DFT results

Crystal  Symmetry  Theory  Volume [Å³/atom]
monoclinic Rb2Ba3US6  #12  r2SCAN+rVV10  31
Ba3Ga2Ge2  Immm  r²SCAN  31
C15H7NO3S  P-1  r2SCAN+rVV10  11
rhombohedral bismuth antimonide  #160  r2SCAN+rVV10  33
tetragonal MgCuIn4  #140  r²SCAN  22
orthorhombic Cs2Pt3Po4  #69  r2SCAN+rVV10  35
CrFe6Al5  Cmmm  r²SCAN  12
MnNbSe4  C2/m  r2SCAN+rVV10  22
Cs5NbS4F2  Amm2  r2SCAN+rVV10  36
rhombohedral NaPb2PuO6  #146  r²SCAN  15
rhombohedral LaAlBr  #166  r2SCAN+rVV10  30
orthorhombic Pd4PtAg  #70  r²SCAN  15
tetragonal HfZrMnCo  #99  r²SCAN  17
hexagonal Ta4SiC2As  #187  r²SCAN  14
cubic K2UZrO6  #225  r²SCAN  15
Y2CoB6  Pbam  r²SCAN  10
rhombohedral K2Ag2MgCl6  #166  r2SCAN+rVV10  28
monoclinic Na2NpPuCl8  #10  r2SCAN+U  29
cubic Fr2MoI6  #225  r2SCAN+U+rVV10  42
monoclinic Ag3Sc(AsO4)2  #12  r²SCAN  13
orthorhombic La3Ni2Sn7  #65  r²SCAN  25
rhombohedral SrCu2Zn  #166  r²SCAN  21
monoclinic AgPdS4  #13  r²SCAN  20
orthorhombic Yb2YTaO7  #63  r²SCAN  13